Computed values

Al5 Ga3 N7 P1 (P3m1) was studied in OFR2, where its mean atomic volume equals 11.7 Å3/atom.
Within hybrid DFT (HSE06), YInPt2O7 (Imma) is found to have a computed VBM–CBM gap of 3.56 eV.
Al1 Cr4 Fe2 Ga1 (Pmmn) (-3% (010) biaxial strain, out-of-plane dimension fixed) was studied in PET-OMAD-S (machine-learned potential), where its total energy per atom referenced to zero strain equals 37.34 meV/atom and its average in-plane stress (σ_xx + σ_yy)/2 (tensile > 0) equals -19.19 GPa.
Al2 Ga1 Pd3 Zr3 (Ama2) was studied in SevenNet-l3i5 (machine-learned potential) (remark: doubtful: it relaxed to a cell whose proportions differ from the given one's by over 8%), where its enthalpy of formation equals -0.78 eV atom⁻¹.
Within hybrid DFT (HSE06), Ir1 Rh4 (R-3m) is found to have an enthalpy of formation of -0.01 eV atom⁻¹.
Within LAK, C2 N2 Se2 Sn1 (P-1) is found to have a direction-averaged hole mass m_h (harmonic mean) of 0.652 m0.
BeCaO2 (I-42d) (+0.5% biaxial strain in the (001) plane) was studied in DD-PBE0, where its onset energy of strong light absorption (abs. coeff. 10/μm) equals 8.346 eV, its reflectance (589 nm) equals 7.388 %, its refractive index at 589 nm equals 1.746, its extinction coefficient at 589 nm equals 0.000, its refractive index at 193 nm equals 1.946 and its extinction coefficient at 193 nm equals 0.000.
F5 Hg2 K1 (Immm) was studied in PET-MAD-S 1.6 (machine-learned potential), where its bulk elastic modulus equals 53 GPa.
Within DFT (r2SCAN), Ca2 Cr3 Ni3 P6 Sr1 (F222) (under an applied pressure of 3 GPa) is found to have a longest Sr–neighbour distance in the first coordination sphere of 3.339 Å and a volume strain ε_V of -3.829 %.
Within HISS, Na2VS2F (C2/m) (+2.25% shear strain between [010] and [100]) is found to have a net spin moment of 0.00 μ_B/atom.
Cu3 Pt1 (Pmm2) was studied in WC, where its reflectance (589 nm) equals 63.04 %, its refractive index at 589 nm equals 2.463, its extinction coefficient at 589 nm equals 3.829, its refractive index at 193 nm equals 1.380 and its extinction coefficient at 193 nm equals 1.644.
Within SCAN+rVV10, Mo3 O12 W1 (Cm) is found to have a median photon energy hν for optical transitions of 5.942 eV.